Computed values

SrAl2S4 (I422) by MS1 → electron band mass 0.62 mₑ